DFT results

CoSi$_2$WZr (No. 119) was studied in BEEF-vdW, where its computed bandgap energy equals 0.0 eV. Within HSE, the (100) face of C$_2$TaZr (No. 129) (9.6 Å thick layer) is found to have a computed bandgap energy of 0.0 eV. Pu (plutonium) (No. 70) was studied in r²SCAN, where its computed bandgap energy equals 0.0 eV. Measurements on it find a band gap of 0 eV (γ, orthorhombic, metallic, no gap). The (010) face of CoHf$_2$Sn (No. 11) (5.4 Å thick layer) was studied in HSEsol+SOC, where its computed bandgap energy equals 0.0 eV. Within mTASK, CsHg$_2$Se$_2$Te$_2$Tl (No. 5) is found to have a computed bandgap energy of 2.1 eV. Within PBE0, CInNSi (No. 156) is found to have a computed bandgap energy of 3.4 eV. The (110) face of Fe$_6$Ni$_2$PdPt (No. 99) (5.6 Å thick layer) was studied in HSEsol, where its computed bandgap energy equals 0.0 eV. The (100) face of GeLaNi (No. 129) (6.3 Å thick layer) was studied in GGA-PBEsol, where its computed bandgap energy equals 0.0 eV. Within LDA, a sheet of Hf3S2SeTe3 (P31m) (3 layers) is found to have a computed bandgap energy of 0.0 eV. Within HSE03, AgCu$_7$ (No. 123) is found to have a computed bandgap energy of 0.0 eV. Within HSE, the (10$\bar{1}$0) face of Al$_3$Nb$_2$Zn (No. 194) (13.3 Å thick layer) is found to have a computed bandgap energy of 0.0 eV. The (100) face of PbSn$_2$Te$_3$ (No. 71) (6.7 Å thick layer) was studied in HSEsol+SOC, where its computed bandgap energy equals 0.0 eV. A (100)-oriented slab of PtTe$_5$ (approximately 10 Å thick, with Se on the outermost Te sites) was studied in HSE12s+SOC, where its computed bandgap energy equals 0.0 eV. A (100)-oriented slab of AlAu$_2$CaGa (approximately 8 Å thick, with Zn on the outermost Al sites) was studied in HSEsol+SOC, where its computed bandgap energy equals 0.0 eV. Within HSE, the (100) face of CoCrRh$_2$ (No. 139) (7.4 Å thick layer) is found to have a computed bandgap energy of 0.0 eV. FeGeScSiZr (No. 8) was studied in GGA-PBEsol, where its computed bandgap energy equals 0.0 eV. The (110) face of AuBa$_2$P (No. 225) (8.3 Å thick layer) was studied in r²SCAN, where its computed bandgap energy equals 0.5 eV. Within HSE, C$_4$NZr$_8$ (No. 166) is found to have a computed bandgap energy of 0.0 eV. Within GGA-PBEsol, the (110) face of HfNiPd (No. 107) (11.6 Å thick layer) is found to have a computed bandgap energy of 0.0 eV. Within HSE12s, Ti2TaW2Mo4 (C2/m) is found to have a computed bandgap energy of 0.0 eV. GaHf$_2$N (No. 160) was studied in r²SCAN, where its computed bandgap energy equals 0.0 eV. Within HISS, a (100) film of La3PtTe2 (about 9 Å thick (on the ordered crystal's own axes), with S for the outermost Te) is found to have a computed bandgap energy of 0.0 eV. The (001) face of AuBaGa (No. 198) (6.9 Å thick layer) was studied in HISS (remark: doubtful: the gap is so narrow that the bands may be crossed or inverted), where its computed bandgap energy equals 0.1 eV. Ca4PtAu (C2/c) was studied in r²SCAN, where its computed bandgap energy equals 0.0 eV.